DFT results

| Compound | Symmetry | Case | Method | γ_surf [J m-2] |
|---|---|---|---|---|
| FeZn2 | Cmcm | (001) surface, 12.6 Å film | MACE-MPA-0 (machine-learned potential) | 1.00 |